Computed values

H-covered 3C-SiC(001) 2×1 surface, neutral B atom on C's site, surface supercell of 1.52 nm²; RPBE//r2SCAN+rVV10 (remark: r2SCAN+rVV10 missed its lab check; a carrier lies partly on the slab's underside); segregation energy from the eighth atomic layer to the second atomic layer (negative if favourable) -0.36 eV; segregation energy from the eighth atomic layer to the fourth atomic layer (between the dimer rows) (negative if favourable) 0.03 eV; segregation energy from the eighth atomic layer to the fourth atomic layer (under a dimer row) (negative if favourable) 0.23 eV; segregation energy from the eighth atomic layer to the sixth atomic layer (negative if favourable) 0.16 eV